Simulation summary

DFT (PBEsol) gives the band of the Si-O stretch of O bonded to Si and Zr (mixed with the Zr-O stretch of O bonded to Si and Zr; one mode per cell) at the reacting site after the step O-SiMe3* + ZrCl4 → O-ZrCl3* + SiMe3Cl (earlier: SiMe3(NMe2) binds at O-H and loses NMe2 as HNMe2) on α-cristobalite SiO2(101) with 4.9 single silanols per nm² (1.6 nm² cell) (remark: such values missed their lab check in r2SCAN+rVV10; the product may have lower forms) a harmonic wavenumber of 988 cm-1.